Calculated properties

Calculations on NaLiCdO₂ (space group C2/m) (+2.25% biaxial strain in the (001) plane, other dimensions held) with DFT (PBEsol) (remark: doubtful: two programs disagree under PBEsol) yield a strain energy per atom of 6.648 meV/atom. Calculations on wurtzite InP (space group P63mc) (-1.6% uniaxial strain along [11-20]) with GFN1-xTB (tight binding) yield a strain energy per atom of 1.610 meV/atom and an applied uniaxial stress (σ > 0 for tension) of -1.203 GPa. With r2SCAN meta-GGA, we obtain for NaAgF2 (space group P21/m) (+1% uniaxial strain along [100]) a strain energy per atom of 0.264 meV/atom and an applied uniaxial stress (σ > 0 for tension) of 0.621 GPa. Calculations on LaIrH₆ (space group R3̄m) (+1.2% biaxial strain in the (11-20) plane) with r2SCAN meta-GGA yield a strain energy per atom of 1.275 meV/atom and an average in-plane stress (tensile positive) of 1.784 GPa. Calculations on orthorhombic cadmium stannate (+3.6% shear strain between [001] and [010]) with DFT (PBEsol) yield a strain energy per atom of 2.688 meV/atom and a τ of 1.892 GPa. Calculations on In₃Al₂AsSb₄ (space group R3m) (+2% biaxial strain in the (10-10) plane, other dimensions held) with DFT (PBEsol) yield a strain energy per atom of 8.438 meV/atom and an average in-plane stress (tensile positive) of 2.093 GPa. Calculations on InGa₃PSb₃ (space group P3m1) (+2% uniaxial strain along [0001]) with DFT (PBEsol) yield a strain energy per atom of 3.463 meV/atom and an applied uniaxial stress (σ > 0 for tension) of 2.029 GPa. With PET-OMat-S (machine-learned potential), we obtain for W2IrNi (space group Pmm2) (+1.5% uniaxial strain along [100]) a strain energy per atom of 3.901 meV/atom and an applied uniaxial stress (σ > 0 for tension) of 5.619 GPa. Calculations on Si₃GeSn₂ (space group I4̄m2) (+3% biaxial strain in the (001) plane) with DFT (PBEsol) yield a strain energy per atom of 14.20 meV/atom and an average in-plane stress (tensile positive) of 2.991 GPa. With r2SCAN+D3(BJ), we obtain for β-arsenic telluride (-1.5% uniaxial strain along [0001]) a strain energy per atom of 0.553 meV/atom and an applied uniaxial stress (σ > 0 for tension) of -0.429 GPa. With PET-MAD-S 1.6 (machine-learned potential), we obtain for aluminum nitride (space group P4₂/mnm) (+3% uniaxial strain along [110]) a strain energy per atom of 8.780 meV/atom and an applied uniaxial stress (σ > 0 for tension) of 8.712 GPa. With r2SCAN meta-GGA, we obtain for KBiO₂ (space group C2/c) (+1% biaxial strain in the (010) plane) a strain energy per atom of 1.145 meV/atom and an average in-plane stress (tensile positive) of 0.958 GPa. With DFT (PBEsol), we obtain for Sc₂InN₃ (space group I4/mmm) (+0.75% biaxial strain in the (001) plane) a strain energy per atom of 1.446 meV/atom and an average in-plane stress (tensile positive) of 2.813 GPa. With r2SCAN+rVV10, we obtain for Sn₃S₂Se₄ (space group P3̄m1) (+1.5% biaxial strain in the (0001) plane) a strain energy per atom of 4.751 meV/atom and an average in-plane stress (tensile positive) of 1.962 GPa. Calculations on AgAuS (space group P21/m) (+2% biaxial strain in the (100) plane) with SevenNet-l3i5+D3(BJ) (machine-learned potential) yield a strain energy per atom of 3.156 meV/atom and an average in-plane stress (tensile positive) of 1.095 GPa. Calculations on Pb2SnSSe2 (space group P-3m1) (-2% biaxial strain in the (10-10) plane) with optB86b-vdW yield a strain energy per atom of 5.889 meV/atom and an average in-plane stress (tensile positive) of -1.721 GPa. With rVV10, we obtain for BiSbSeTe₂ (space group P2/m) (+0.75% uniaxial strain along [010]) a strain energy per atom of 0.290 meV/atom and an applied uniaxial stress (σ > 0 for tension) of 0.370 GPa. With rev-vdW-DF2, we obtain for magnesium boron nitride (space group P6₃/mmc) (-1.5% biaxial strain in the (0001) plane) a strain energy per atom of 3.944 meV/atom and an average in-plane stress (tensile positive) of -3.425 GPa. With PET-OMat-S (machine-learned potential), we obtain for C54 titanium disilicide (space group Fddd) (+1.2% uniaxial strain along [001]) a strain energy per atom of 2.234 meV/atom and an applied uniaxial stress (σ > 0 for tension) of 4.018 GPa. With r2SCAN meta-GGA, we obtain for Mg5ZnO6 (space group P-3m1) (+0.75% biaxial strain in the (0001) plane) a strain energy per atom of 1.171 meV/atom and an average in-plane stress (tensile positive) of 2.970 GPa. With rVV10, we obtain for K₂ThBr₆ (space group P3̄1m) (-1% uniaxial strain along [11-20]) a strain energy per atom of 0.139 meV/atom and an applied uniaxial stress (σ > 0 for tension) of -0.114 GPa. With PET-OMAD-S (machine-learned potential), we obtain for Sc3In3Al2N8 (space group P2/m) (-1% uniaxial strain along [010]) a strain energy per atom of 1.151 meV/atom and an applied uniaxial stress (σ > 0 for tension) of -3.297 GPa. With GFN1-xTB (tight binding), we obtain for ordered Ge₀.₁₂₅Si₀.₈₇₅ (space group P3m1) (-1.5% biaxial strain in the (10-10) plane) a strain energy per atom of 5.420 meV/atom and an average in-plane stress (tensile positive) of -2.640 GPa. With DFT (PBEsol), we obtain for BaTiNb₂O₈ (space group P3̄m1) (-1.5% uniaxial strain along [11-20]) a strain energy per atom of 0.971 meV/atom and an applied uniaxial stress (σ > 0 for tension) of -1.227 GPa. With r2SCAN meta-GGA, we obtain for InGa2AlP4 (space group P-42m) (-0.5% biaxial strain in the (001) plane) a strain energy per atom of 0.480 meV/atom and an average in-plane stress (tensile positive) of -0.670 GPa. Calculations on NbOClBr₂ (space group C2) (-1.6% uniaxial strain along [100]) with rVV10 yield a strain energy per atom of 0.556 meV/atom and an applied uniaxial stress (σ > 0 for tension) of -0.456 GPa. With PET-OMat-S (machine-learned potential), we obtain for Cs2MoF5 (space group P4/mmm) (-1.5% biaxial strain in the (001) plane) (remark: not the ground state) a strain energy per atom of 1.185 meV/atom and an average in-plane stress (tensile positive) of -0.529 GPa. Calculations on wurtzite gallium phosphide (-2.25% biaxial strain in the (11-20) plane, other dimensions held) with PET-MAD-S 1.6 (machine-learned potential) yield a strain energy per atom of 13.29 meV/atom and an average in-plane stress (tensile positive) of -4.936 GPa. With vdW-DF3-opt1, we obtain for kesterite-type CZTSe (+1% biaxial strain in the (100) plane) a strain energy per atom of 0.871 meV/atom and an average in-plane stress (tensile positive) of 0.647 GPa. Calculations on Cu₄SnSiS₆ (space group Cm) (-2.4% biaxial strain in the (001) plane) with r2SCAN+D3(BJ) yield a strain energy per atom of 10.39 meV/atom and an average in-plane stress (tensile positive) of -3.839 GPa. Calculations on Al4CO4 (space group Cmc21) (+1% uniaxial strain along [010]) with DFT (PBEsol) yield a strain energy per atom of 0.459 meV/atom and an applied uniaxial stress (σ > 0 for tension) of 1.185 GPa. Calculations on Bi₂STeCl₂ (space group P3m1) (+2% uniaxial strain along [0001]) with r2SCAN+D3(BJ)-ATM yield a strain energy per atom of 0.636 meV/atom and an applied uniaxial stress (σ > 0 for tension) of 0.327 GPa.